Computed values

r²SCAN+U+rVV10 gives Tl16SrLa15Ti15VO64 (P4mm) a formation energy of -2.96 eV per atom.
r²SCAN gives Sc4Ti3N7 (R-3) a formation energy of -2.08 eV per atom.
LDA gives niobium platinum boride (NbPt7B) (No. 124) a formation energy of -0.24 eV per atom.
r²SCAN gives ytterbium aluminum tantalum oxide (Yb2AlTaO6) (No. 14) a formation energy of -3.33 eV per atom.